{"compound": "In4 adsorbed on single-layer 1T-HfS2", "system": "most stable flat-lying geometry", "method": "r2SCAN+rVV10", "shortest In-In distance within the cluster [Å]": 3.70, "shortest distance to a surface S atom [Å]": 2.79, "net Bader charge on the cluster [e]": 2.55, "net Hirshfeld spin moment on the cluster [μB]": 0.0, "adhesion energy against the free cluster frozen in this shape (positive if bound) [eV]": 5.73}
{"compound": "5-atom In cluster on bare C54-TiSi2(001)", "system": "most stable flat-lying geometry", "method": "r2SCAN+rVV10", "remark": "the thin slab distorts; the surface is metastable, as it has a lower form", "shortest In-In distance within the cluster [Å]": 2.98, "shortest distance to a surface Si atom [Å]": 2.66, "net Bader charge on the cluster [e]": 0.07, "net Hirshfeld spin moment on the cluster [μB]": 0.0, "adhesion energy against the free cluster frozen in this shape (positive if bound) [eV]": 8.32}